r2SCAN meta-GGA gives ZnO (P63mc) with V on 2.78% of the Zn sites (1.2×10²¹ cm⁻³) (periodic array of neutral dopants, at the undoped r2SCAN lattice, no spin-orbit coupling) (remark: not checked against measurements) an average energy above E_V of the second-lowest majority-spin V d-derived level in the CB of 3.68 eV, a lowest energy of the second-lowest majority-spin V d-like level lying in the conduction band, measured from the valence-band maximum of 3.28 eV, a top of the next-to-lowest majority-spin-channel V d band inside the conduction band, referenced to the VBM of 3.96 eV, an occupied fraction of the second-lowest majority-spin V d-like level in the CB of 0.0 % and a second-lowest majority-spin V d conduction-band level weight on V of 63 %.